{"compound": "La8Sc2Sb2SeS3", "space_group": "C2/m", "method": "hybrid DFT (HSE06)", "mean atomic volume [A^3/atom]": 29.8}